First-principles data

| compound | space group | case | method | remark | result |
|---|---|---|---|---|---|
| Br3Cu3P4S3 | #62 | O replacing Br (O_{Br}), Wyckoff 8d, x = 0.2, y = 0.05, z = 0.84 | r2SCAN with HSE06 band edges | - | trap level Et − Ev (0/+) 0.34 eV; trap depth Ec − Et (0/+) 2.37 eV; trap level Et − Ev (-/0) 1.27 eV; trap depth Ec − Et (-/0) 1.44 eV |
| LiBeP | P4/nmm | Be vacancy | HSE | - | trap level Et − Ev (2-/0) 0.22 eV; trap depth Ec − Et (2-/0) 1.55 eV |
| β-N4Si3 | - | C–O complex (C_{Si}–O_{i}) | r²SCAN | C_Si–O_i(0) can rearrange into a lower defect; C_Si–O_i can rearrange into a lower defect | trap level Et − Ev (2-/0) 1.94 eV |
| monoclinic HfO2 | - | Nb–H complex (Nb_{Hf}–H_{i}) | HSE | - | trap level Et − Ev (+/2+) 3.52 eV; trap depth Ec − Et (+/2+) 2.16 eV; trap level Et − Ev (0/+) 3.56 eV; trap depth Ec − Et (0/+) 2.13 eV; trap level Et − Ev (-/0) 4.26 eV; trap depth Ec − Et (-/0) 1.42 eV |
| rocksalt LaP | #225 | interstitial Li (Li_{i}) | r2SCAN+rVV10 with HSE06 band edges | Its formation energy is below zero at every Fermi level, so either the crystal takes up this defect in bulk, or a competing phase that would limit it isn't listed | trap level Et − Ev (0/+) 0.12 eV; trap depth Ec − Et (0/+) 0.00 eV |
| Mg2GaPN4 | Pmn21 | interstitial N | r2SCAN with HSE06 band edges | - | trap level Et − Ev (-/0) 2.16 eV; trap depth Ec − Et (-/0) 1.89 eV |
| half-Heusler NiSnZr | - | In replacing Sn (In_{Sn}) | HSE | - | trap level Et − Ev (-/0) 0.03 eV; trap depth Ec − Et (-/0) 0.55 eV |
| Ag2CdS3SeSn | #8 | S vacancy (V_{S}), 4b (0.37, 0.26, 0.24) | r2SCAN+rVV10 with HSE06 band edges | further charges may be stable | trap level Et − Ev (0/2+) 0.21 eV; trap depth Ec − Et (0/2+) 0.91 eV |
| 3C-SiC | F-43m | B on C's site next to B on C's site | r²SCAN | - | trap level Et − Ev (0/+) -0.03 eV; trap level Et − Ev (-/0) 0.78 eV; trap level Et − Ev (2-/-) 1.36 eV |
| theta-Al2O3 | - | N–vacancy complex (N_{O}–V_{Al}) | r²SCAN | N_O–v_Al(-3) may not be converged; N_O–v_Al(-4) may not be converged; N_O–v_Al can rearrange into a lower defect | trap level Et − Ev (4-/3-) 3.19 eV |
| diamond cubic Si | #227 | C–N complex (C_{i}–N_{i}) | r²SCAN | - | trap level Et − Ev (-/0) 0.61 eV |
| AlGaSe6Zn3 | #146 | Ni replacing Zn (Ni_{Zn}) | HSE | - | trap level Et − Ev (-/0) 1.82 eV; trap depth Ec − Et (-/0) 0.76 eV |
| F6PdRb2 | #225 | interstitial Li (Li_{i}) | HSE | further charges may be stable | trap level Et − Ev (0/+) 3.50 eV; trap depth Ec − Et (0/+) 1.11 eV |
| Li2Mg2P3O9N | P213 | C on O's site, site 12b at -0.01 0.63 0.1 | HSE | - | trap level Et − Ev (+/2+) 2.43 eV; trap depth Ec − Et (+/2+) 5.03 eV; trap level Et − Ev (0/+) 3.16 eV; trap depth Ec − Et (0/+) 4.30 eV; trap level Et − Ev (-/0) 4.31 eV; trap depth Ec − Et (-/0) 3.14 eV |
| ErO4P | #141 | Cl replacing O (Cl_{O}) | HSE | 4f levels left out | trap level Et − Ev (-/+) 4.55 eV; trap depth Ec − Et (-/+) 3.54 eV |
| BeCd4S5 | #82 | interstitial H (H_{i}) | HSE | - | trap level Et − Ev (-/+) 2.15 eV; trap depth Ec − Et (-/+) 0.44 eV |